Calculated properties

monoclinic InIr₂O₆ (indium iridium oxide) (P2₁/m) was studied in r2SCAN, where its O 2p orbital occupancy per atom equals 4.8 and its occupied O 2p band center relative to the valence band maximum equals -4.40 eV.
Within r2SCAN+U+rVV10, triclinic NaCu₂ZrCl₈ (sodium copper zirconium chloride) (P1̄) is found to have a Cu 3d orbital occupancy per atom of 9.6, an occupied Cu 3d band center relative to the valence band maximum of -2.56 eV, a Zr 4d orbital occupancy per atom of 2.4, a Cl 3p orbital occupancy per atom of 5.5 and an occupied Cl 3p band center relative to the valence band maximum of -2.70 eV.
Within r2SCAN, hexagonal Y₃NiRh₂In₃ intermetallic (P6̄2m) is found to have an In 5s orbital occupancy per atom of 1.1, a mean energy of the filled indium 5s states measured from the Fermi level of -5.93 eV, an In 5p orbital occupancy per atom of 2.2 and a mean energy of the filled indium 5p states measured from the Fermi level of -2.60 eV.
Ba4In3Sn (Pmm2) was studied in r2SCAN, where its Sn 5s orbital occupancy per atom equals 1.6, its mean energy of the filled tin 5s states measured from the Fermi level equals -6.75 eV, its Sn 5p orbital occupancy per atom equals 3.7 and its mean energy of the filled tin 5p states measured from the Fermi level equals -1.36 eV.
Within r2SCAN, rhombohedral Ti₂AlN (titanium aluminum nitride) (R3m) is found to have a Ti 3d orbital occupancy per atom of 2.8, a mean energy of the filled titanium 3d states measured from the Fermi level of -2.39 eV, an Al 3p orbital occupancy per atom of 2.3, a mean energy of the filled aluminum 3p states measured from the Fermi level of -2.94 eV, a N 2p orbital occupancy per atom of 4.1 and a mean energy of the filled nitrogen 2p states measured from the Fermi level of -5.50 eV.
triclinic Mg₂Pd₆BAs (P1̄) was studied in r2SCAN, where its As 4p orbital occupancy per atom equals 3.8 and its mean energy of the filled arsenic 4p states measured from the Fermi level equals -4.52 eV.
Within r2SCAN, tetragonal Rh₅SnGe (rhodium tin germanide) (P4/mmm) is found to have a Rh 4d orbital occupancy per atom of 8.3, a mean energy of the filled rhodium 4d states measured from the Fermi level of -2.52 eV, a Sn 5s orbital occupancy per atom of 1.3, a mean energy of the filled tin 5s states measured from the Fermi level of -8.55 eV, a Sn 5p orbital occupancy per atom of 2.5 and a mean energy of the filled tin 5p states measured from the Fermi level of -4.31 eV.
orthorhombic K₂TlI₃ (potassium thallium iodide) (Immm) was studied in r2SCAN+rVV10, where its K 3p orbital occupancy per atom equals 6.0, its occupied K 3p band center relative to the valence band maximum equals -12.91 eV, its Tl 6s orbital occupancy per atom equals 2.0, its occupied Tl 6s band center relative to the valence band maximum equals -3.81 eV, its Tl 6p orbital occupancy per atom equals 1.0 and its I 5p orbital occupancy per atom equals 5.6.
Within r2SCAN+rVV10, monoclinic Y₄N₂Te₃ (P2₁/c) is found to have a Te 5p orbital occupancy per atom of 4.7 and an occupied Te 5p band center relative to the valence band maximum of -1.94 eV.
Within r2SCAN, cubic Sc₆Ga₂CO (Fm3̄m) is found to have a C 2p orbital occupancy per atom of 3.5, a mean energy of the filled carbon 2p states measured from the Fermi level of -3.20 eV, an O 2p orbital occupancy per atom of 5.0 and a mean energy of the filled oxygen 2p states measured from the Fermi level of -7.03 eV.
orthorhombic Mg₆Ag₅Ga intermetallic (Cmmm) was studied in r2SCAN, where its Ag 4d orbital occupancy per atom equals 9.9, its mean energy of the filled silver 4d states measured from the Fermi level equals -5.45 eV, its Ga 4s orbital occupancy per atom equals 1.7, its mean energy of the filled gallium 4s states measured from the Fermi level equals -6.29 eV, its Ga 4p orbital occupancy per atom equals 3.5 and its mean energy of the filled gallium 4p states measured from the Fermi level equals -2.72 eV.
Within r2SCAN+rVV10, orthorhombic Ca₃SbAs (Pmmn) is found to have a Sb 5s orbital occupancy per atom of 1.8, an occupied Sb 5s band center relative to the valence band maximum of -8.26 eV, a Sb 5p orbital occupancy per atom of 4.9, an occupied Sb 5p band center relative to the valence band maximum of -1.32 eV, an As 4s orbital occupancy per atom of 1.8 and an occupied As 4s band center relative to the valence band maximum of -9.74 eV.